{"compound": "ordered PbZr0.5Ti0.5O3", "space_group": "R3m", "system": "vanadium at the Pb position, substitutional site 3a, coordination number 9 with O ligands, mean bond length at the site 2.77 Å", "method": "DD-RSH-CAM", "remark": "less sure for a partly filled d or f shell; a charge may not be stable; this method missed its lab check", "(3+/+) defect level above the top of the valence band [eV]": 1.70, "(3+/+) defect level below the bottom of the conduction band [eV]": 2.71, "(+/0) defect level above the top of the valence band [eV]": 2.57, "(+/0) defect level below the bottom of the conduction band [eV]": 1.85}
{"compound": "α-quartz SiO2", "space_group": "P3221", "system": "Al on Si's site next to Zr on Si's site, net spin 2 μB at charge +1 and 1 μB at charge 0, in a metastable form at charge 0", "method": "DD-r2SCAN", "remark": "it has rearranged away from the named sites; the same atoms are lower as another defect", "(+/0) defect level above the top of the valence band [eV]": 2.10, "(+/0) defect level below the bottom of the conduction band [eV]": 8.48}
{"compound": "HfO4Si", "space_group": "I41/amd", "system": "Ti_Hf-Si_Hf pair, lowest-energy configuration for each charge state", "method": "DD-r2SCAN", "remark": "not checked against measurements", "(0/−) defect level above the top of the valence band [eV]": 4.18, "pressure coefficient of the energy separation from the VBM up to the (0/-1) level [meV/GPa]": 34, "pressure dependence of the (0/-1) level depth below EC, d(EC − ET)/dP [meV/GPa]": -10}
{"compound": "Ge atom dissolved interstitially in amorphous ZrO2", "system": "energetically preferred site of each cell, arithmetic mean over cells", "method": "DD-PBE0 on r2SCAN geometries", "remark": "not checked against measurements; a learned potential made the glass", "(4+/2+) defect level above the top of the valence band [eV]": 3.26}
{"compound": "ordered Hf0.5Zr0.5O2", "space_group": "Pc", "system": "Y_Hf-Al_Zr pair, ordered alloy, lowest-energy configuration for each charge state", "method": "DD-r2SCAN", "remark": "its two charges lie on unlike sites or axes; not checked against measurements", "(0/2−) defect level above the top of the valence band [eV]": 1.74, "pressure coefficient of the energy separation from the VBM up to the (0/-2) level [meV/GPa]": -6, "pressure dependence of the (0/-2) level depth below EC, d(EC − ET)/dP [meV/GPa]": 19}
{"compound": "substitutional defect Ga_Mo in an unsupported 2H-MoTe2 sheet one monolayer thick", "method": "HSE06", "remark": "such values missed their lab check", "(−/2−) defect level above the top of the valence band [eV]": 1.38, "(−/2−) defect level below the bottom of the conduction band [eV]": 0.18, "(-1/-2) transition level referenced to vacuum [eV]": -3.83}
{"compound": "CN4Si2", "space_group": "Aea2", "system": "Ru_Si", "method": "G₀W₀@r2SCAN + r2SCAN relaxation energies", "remark": "less sure for a partly filled d or f shell; the carriers may be the host's own; a charge may not be stable; the host's gap may be too narrow; not converged with the cell's size; not checked against measurements", "(−/2−) defect level above the top of the valence band [eV]": 5.23}
{"compound": "bromellite (BeO)", "system": "Pt_Be", "method": "DD-RSH-CAM", "remark": "spin-orbit coupling matters here, and is left out; less sure for a partly filled d or f shell; the carriers may be the host's own; a charge may not be stable; the host's gap may be too wide", "(3+/2+) defect level above the top of the valence band [eV]": 0.77, "(3+/2+) defect level below the bottom of the conduction band [eV]": 10.89}
{"compound": "extra rhodium atom in amorphous SiOₓ where x = 1.5", "system": "energetically preferred site of each cell, arithmetic mean over cells", "method": "r2SCAN+rVV10 on r2SCAN geometries", "remark": "not checked against measurements; the glass is a bond-switching model; charge or spin leaves the guest in some cells; inside a band", "(3+/2+) defect level above the top of the valence band [eV]": -1.49, "(2+/+) defect level above the top of the valence band [eV]": -0.49}
{"compound": "monoclinic ZrO2", "space_group": "P21/c", "system": "La on Zr's site next to a vacancy of O, in its lowest form at each charge", "method": "r²SCAN", "remark": "not checked against measurements", "(+/0) defect level above the top of the valence band [eV]": 3.16, "pressure coefficient of the energy separation from the VBM up to the (+1/0) level [meV/GPa]": 1, "pressure dependence of the (+1/0) level depth below EC, d(EC − ET)/dP [meV/GPa]": 0}
{"compound": "zinc-blende Si0.5Ge0.5", "system": "V_Si-B_Si pair, ordered alloy, total magnetic moment 1 μB for q = 0 and 2 μB for q = -1", "method": "HISS", "remark": "the spin is unsure; this method missed its lab check", "(0/−) defect level above the top of the valence band [eV]": 0.55, "(0/−) defect level below the bottom of the conduction band [eV]": 0.80}
{"compound": "ordered Ga0.875Al0.125As", "space_group": "F-43m", "system": "Pt_Ga, alloy with ordered site occupancy, 4a crystallographic site with 4 adjacent arsenic atoms, 2.46 Å away on average", "method": "r2SCAN with HSE06 band edges", "remark": "spin-orbit coupling matters here, and is left out; less sure for a partly filled d or f shell; a charge may not be stable", "(−/2−) defect level above the top of the valence band [eV]": 1.27, "(−/2−) defect level below the bottom of the conduction band [eV]": 0.22}
{"compound": "orthorhombic F3Y", "space_group": "Pnma", "system": "C_i", "method": "DD-RSH-CAM", "remark": "a lower state may be missing; the host's gap may be too wide; the guest may have taken a host atom's site; this method missed its lab check", "(3−/4−) defect level above the top of the valence band [eV]": 10.31, "(3−/4−) defect level below the bottom of the conduction band [eV]": 3.20}
{"compound": "diamond-cubic Ge", "space_group": "Fd-3m", "system": "As on Ge's site next to a vacancy of Ge, in its lowest form at each charge", "method": "DD-r2SCAN", "remark": "the spin is unsure", "(0/−) defect level above the top of the valence band [eV]": 0.14, "pressure coefficient of the energy separation from the VBM up to the (0/-1) level [meV/GPa]": 0, "pressure dependence of the (0/-1) level depth below EC, d(EC − ET)/dP [meV/GPa]": 48}
{"compound": "As on Se's site in free-standing monolayer 1T-HfSe2", "method": "dielectric-dependent range-separated hybrid r2SCAN", "remark": "such values missed their lab check", "(+/−) defect level above the top of the valence band [eV]": 0.55, "(+/−) defect level below the bottom of the conduction band [eV]": 1.50, "(+1/-1) transition level referenced to vacuum [eV]": -5.94}
{"compound": "zinc-blende GaP", "system": "As_Ga, μ_tot(q = +1) = 1 μB, μ_tot(q = 0) = 0 μB", "method": "DD-r2SCAN", "(+/0) defect level above the top of the valence band [eV]": 1.18, "(+/0) defect level below the bottom of the conduction band [eV]": 1.17}
{"compound": "sapphire (Al2O3)", "system": "Ni_Al, μ_tot(q = +1) = 0 μB, μ_tot(q = 0) = 1 μB", "method": "HISS", "remark": "this method missed its lab check", "(+/0) defect level above the top of the valence band [eV]": 1.69, "(+/0) defect level below the bottom of the conduction band [eV]": 7.76}
{"compound": "wurtzite AlN", "system": "C_Al, total magnetic moment 1 μB for q = -2 and 0 μB for q = -3, metastable configuration at q = -2", "method": "HSE06", "remark": "one charge is never the lowest (negative U)", "(2−/3−) defect level above the top of the valence band [eV]": 4.60, "(2−/3−) defect level below the bottom of the conduction band [eV]": 1.00}
{"compound": "monoclinic Ga2O3", "system": "V_O-Al_Ga pair, O site with 3 Ga neighbours at a mean 1.91 Å and Ga site with 6 O neighbours at a mean 2.00 Å, magnetic moment 0 μ_B at q = +2 and 1 μ_B at q = +1, metastable configuration at q = +2", "method": "r²SCAN", "remark": "one charge is never the lowest (negative U); the pair isn't bound at some charges; this method missed its lab check", "(2+/+) defect level above the top of the valence band [eV]": 2.21, "(2+/+) defect level below the bottom of the conduction band [eV]": 0.81}
{"compound": "rutile GeO2", "space_group": "P42/mnm", "system": "Fe on Ge's site, in its lowest form at each charge", "method": "HSE06", "remark": "not checked against measurements", "(+/0) defect level above the top of the valence band [eV]": 0.19, "pressure coefficient of the energy separation from the VBM up to the (+1/0) level [meV/GPa]": -8, "pressure dependence of the (+1/0) level depth below EC, d(EC − ET)/dP [meV/GPa]": 61}
{"compound": "Co_W + H adatom pair in a suspended 2H-WSe2 monolayer", "method": "dielectric-dependent range-separated hybrid r2SCAN", "remark": "a charge is only barely stable; such values missed their lab check", "(−/2−) defect level above the top of the valence band [eV]": 2.46, "(−/2−) defect level below the bottom of the conduction band [eV]": 0.12, "(-1/-2) transition level referenced to vacuum [eV]": -3.31}
{"compound": "hexagonal GaN", "system": "V_N-Mn_Ga pair, μ_tot(q = +2) = 3 μB, μ_tot(q = +1) = 4 μB", "method": "r²SCAN", "remark": "this method missed its lab check", "(2+/+) defect level above the top of the valence band [eV]": 0.17, "(2+/+) defect level below the bottom of the conduction band [eV]": 2.20}
{"compound": "4H-SiC", "space_group": "P63mc", "system": "P on Si's site next to Ti on Si's site, in its lowest form at each charge", "method": "r²SCAN", "remark": "not checked against measurements", "(+/0) defect level above the top of the valence band [eV]": 2.16, "pressure coefficient of the energy separation from the VBM up to the (+1/0) level [meV/GPa]": 10, "pressure dependence of the (+1/0) level depth below EC, d(EC − ET)/dP [meV/GPa]": -8}
{"compound": "zinc-blende CdTe", "space_group": "F-43m", "system": "Ir on Cd's site", "method": "HSE06", "remark": "spin-orbit coupling matters here, and is left out; less sure for a partly filled d or f shell", "(0/−) defect level above the top of the valence band [eV]": 1.45, "(0/−) defect level below the bottom of the conduction band [eV]": 0.12}